First-principles data

* HfZrO4 (Cmmm), Cd on Hf's site: r²SCAN N_unpaired (q = -1) 1, N_unpaired (q = -2) 0.0